Computed values

With HISS, we obtain for a V_O carrying 2 extra H atoms near the amorphous SiO2/orthorhombic Hf0.5Zr0.5O2(100) interface (3.0 Å into the orthorhombic Hf0.5Zr0.5O2 from interface 1) (remark: one site in one model; shallow levels aren't counted; the passivant doesn't stay bonded at the defect; a nearby site is lower; a lower state of another sort isn't counted; its depth differs with its charge) a preferred charge state with E_F at the top of the valence band of orthorhombic Hf0.5Zr0.5O2 of 4 e and a lowest-energy charge state with the Fermi level at the conduction-band minimum of orthorhombic Hf0.5Zr0.5O2 of -2 e.